Simulation summary

| formula | theory | remark | result |
|---|---|---|---|
| LaPt2(100)/Nb3Pt(100) | r2SCAN+rVV10 | - | ideal work of separation 3.47 J m⁻²; shortest distance across the interface 2.51 angstrom; contact potential difference Φ(LaPt2) − Φ(Nb3Pt) 0.20 eV |
| IrGe(001)/ferroelectric orthorhombic HfO2(100) | r2SCAN+rVV10 | this method failed a lab check: work of separation | ideal work of separation 1.05 J m⁻² |
| Pbcn BiVO4(001) on P63/m Ba4Ta2O9(0001) | r2SCAN+rVV10 | - | ideal work of separation 0.26 J m⁻²; shortest distance across the interface 2.80 angstrom; interface dipole 1.30 eV |
| TiO2(100) [P42/mnm]/MgTe(10-10) | r2SCAN+rVV10 | - | ideal work of separation 0.49 J m⁻²; shortest distance across the interface 1.99 angstrom; interface dipole -0.31 eV |
| Pt(111) coating on Sn-ended Ti2SnC(0001) | r2SCAN+rVV10 | this method failed its lab check | ideal work of separation 3.57 J m⁻²; work of adhesion (lesser of the work of separation and twice the metal surface energy) 3.57 J m⁻²; angle of contact 45 degrees |
| Zr5Si3(0001)/SnSe2(0001) | r2SCAN+rVV10 | this method failed a lab check: work of separation | ideal work of separation 3.36 J m⁻² |
| GeSe(001)/Sb2Te2Se(0001) | r2SCAN+rVV10 | - | ideal work of separation 0.25 J m⁻²; shortest distance across the interface 3.27 angstrom; interface dipole 0.13 eV |
| In(101) coating on TaN-ended tungsten carbide-structured TaN(10−11) | r2SCAN+rVV10 | - | ideal work of separation 1.89 J m⁻²; work of adhesion (lesser of the work of separation and twice the metal surface energy) 1.03 J m⁻²; angle of contact 0 degrees; equilibrium interfacial distance d0 2.31 angstrom |
| Ca(111) coating on V-ended VB2(0001) | r2SCAN+rVV10 | - | ideal work of separation 2.30 J m⁻²; work of adhesion (lesser of the work of separation and twice the metal surface energy) 1.12 J m⁻²; angle of contact 0 degrees; equilibrium interfacial distance d0 2.72 angstrom |
| hexagonal MoTe2(0001)/Te(10-10) | r2SCAN+rVV10 | - | ideal work of separation 0.29 J m⁻²; shortest distance across the interface 3.55 angstrom; interface dipole -0.07 eV |
| CoPt(101)/CrO2(101) | r2SCAN+rVV10 | - | ideal work of separation 2.40 J m⁻²; shortest distance across the interface 1.82 angstrom; contact potential difference Φ(CoPt) − Φ(CrO2) -0.73 eV |
| P4/nmm SrTiN2(001) on P63/mmc MoS2(0001) | r2SCAN+rVV10 | - | ideal work of separation 0.61 J m⁻²; shortest distance across the interface 3.19 angstrom; interface dipole -2.02 eV |
| I-4 Ni3P(110) on P-6m2 WC(10-10) | r2SCAN+rVV10 | - | ideal work of separation 3.33 J m⁻²; shortest distance across the interface 1.94 angstrom; contact potential difference Φ(Ni3P) − Φ(WC) -0.62 eV |
| LiZnN(110)/cubic CdSe(110) | r2SCAN+rVV10 | - | ideal work of separation 0.93 J m⁻²; shortest distance across the interface 2.22 angstrom; interface dipole -1.15 eV |
| tetragonal MoO2(101)/ZnSe(110) | r2SCAN+rVV10 | this method failed a lab check: work of separation | ideal work of separation 0.58 J m⁻² |
| CoPt(001)/NdCd(100) | r2SCAN+rVV10 | - | ideal work of separation 4.19 J m⁻²; shortest distance across the interface 2.93 angstrom; contact potential difference Φ(CoPt) − Φ(NdCd) 2.30 eV |
| cubic ZrO2(111)/GaGeTe(0001) | r2SCAN+rVV10 | - | ideal work of separation 0.27 J m⁻²; shortest distance across the interface 3.33 angstrom; interface dipole 0.06 eV |
| bilayer Cd(OH)2 | r2SCAN+rVV10 | - | W_sep 0.565 J m⁻²; tangential stiffness 47.6 GPa/nm; z_min(upper-layer nuclei) − z_max(lower-layer nuclei) 0.441 angstrom |
| bilayer NbNiTe5 | r2SCAN+rVV10 | this method failed a lab check: work of separation | W_sep 0.359 J m⁻² |
| Bi4Se3(0001)/AlGaN2(100) [wurtzite (11-20)] | r2SCAN+rVV10 | this method failed a lab check: work of separation | ideal work of separation 0.55 J m⁻² |
| SrN6(011)/NbFeSb(110) | r2SCAN+rVV10 | - | ideal work of separation 2.56 J m⁻²; shortest distance across the interface 1.72 angstrom; interface dipole -0.09 eV |
| K3AuO(110)/Au2O3(010) | r2SCAN+rVV10 | - | ideal work of separation 1.47 J m⁻²; shortest distance across the interface 2.50 angstrom; interface dipole -4.69 eV |
| Pm-3m CuAu3(100) on P42/mnm TiO2(100) | r2SCAN+rVV10 | this method failed a lab check: work of separation | ideal work of separation 0.77 J m⁻² |
| Na2PtO2(011)/PtS2(0001) | r2SCAN+rVV10 | - | ideal work of separation 0.59 J m⁻²; shortest distance across the interface 2.82 angstrom; interface dipole -2.85 eV |